{"formula": "K2ClBr", "sg": "R-3m", "xc": "MACE-MPA-0+D3(BJ) (machine-learned potential)", "ΔH_f [eV atom⁻¹]": -2.10}